La2FeRu2 (No. 71)
functional: r2SCAN
average Bader volume of La: 21.8 Å³
average Bader volume of Fe: 16.2 Å³
average Bader volume of Ru: 23.0 Å³

Co2O3 (No. 61)
functional: r2SCAN+U
bulk elastic modulus: 279 GPa

Sr2B2S5 (P1)
functional: r2SCAN + spin-orbit coupling
SOC-corrected r2SCAN band gap: 2.97 eV

YS2 (P21/c)
functional: r2SCAN
conduction-band density-of-states effective mass: 0.40 m0
conduction band effective density of states N_c at 300 K: 6.5e+18 cm⁻³
energy difference between the first and second conduction bands: 1.18 eV
hole effective mass: 0.34 m0
hole density-of-states effective mass: 2.1 m0
effective density of states in the valence band at 300 K: 7.7e+19 cm⁻³

SnGe3Se4 (No. 6)
functional: r2SCAN+rVV10
modulus of rigidity: 20.3 GPa
Young modulus: 49.5 GPa
Poisson's ratio: 0.22
theoretical density: 5.53 g/cm3
bulk modulus B: 26.6 GPa
A_U: 1.6

InSbO3 (No. 160)
functional: r2SCAN
E_f: -1.55 eV atom⁻¹

InNbTe2 (No. 187)
functional: r2SCAN+rVV10
E_f: -0.38 eV atom⁻¹

C12H13NO5 (P-1)
functional: r2SCAN+rVV10
avg. Bader charge (C): 0.41 e
avg. Bader charge (H): 0.18 e
avg. Bader charge (O): -1.23 e
avg. Bader charge (N): -1.15 e

TiTaO4 (No. 7)
functional: r2SCAN+U
E_f: -3.23 eV atom⁻¹

Rb3Ag2FeCl9 (No. 164)
functional: r2SCAN
mean Fe spin magnetic moment including the spin polarization it induces: 3.99 Bohr magnetons

Sr4Ga3Sn (No. 25)
functional: r2SCAN
magnetization: 0.024 T
spin polarization at the Fermi level: -4 %

Pb2Pd(SeO3)2Cl2 (P21/c)
functional: r2SCAN
bulk modulus divided by modulus of rigidity: 2.51
P-wave velocity V_P: 3.05 km s⁻¹
sound velocity v_T (shear mode): 1.56 km s⁻¹
v_m: 1.75 km s⁻¹
θ_Debye: 197 K
κ_min: 0.49 W/m·K

MgCr2Ir3 (P4/mmm)
functional: r2SCAN
avg. Bader charge (Mg): 1.59 e
avg. Bader charge (Cr): 1.02 e
avg. Bader charge (Ir): -1.21 e

CsRb4K3F8 (No. 166)
functional: HSE06
calculated band gap including spin-orbit coupling: 7.37 eV

CuAu6In (No. 38)
functional: r2SCAN
volume-normalized absorption cross section of a small nanosphere in water (400–700 nm): 26 μm²/μm³
volume-normalized absorption cross section of a small nanosphere in water (700–1350 nm): 1.7 μm²/μm³

La4MgMo2O12 (No. 2)
functional: r2SCAN+U
conduction-band density-of-states effective mass: 3.8 m0
conduction band effective density of states N_c at 300 K: 1.9e+20 cm⁻³
energy distance to the next-lowest conduction band with the same spin orientation: 0.09 eV
hole effective mass: 29 m0
hole density-of-states effective mass: 16 m0
effective density of states in the valence band at 300 K: 1.6e+21 cm⁻³